{"formula": "hydroxylated m-HfO2(-111) with terminal and bridging OH coverages of 2.3 and 2.3 nm⁻²", "case": "Hf atom (in C8H18HfO2; bonded to 2 O, and to 3 O of the surface) of the adsorbed product of the step O-H* + O-Hf(OtBu)3* → (O)2Hf(OtBu)2* + tBuOH (earlier: Hf(OtBu)4 binds at O-H and loses OtBu as tBuOH), adsorption density 0.76 nm⁻²", "xc": "r2SCAN on r2SCAN+rVV10 geometries", "remark": "the product may have lower forms", "Bader charge of Hf (ground state) [e]": 2.53, "Bader charge of Hf (with the core hole, counting its charge) [e]": 2.66, "adsorbate's gain of Bader electrons with the core hole (which overstates the charge transfer)": 0.52}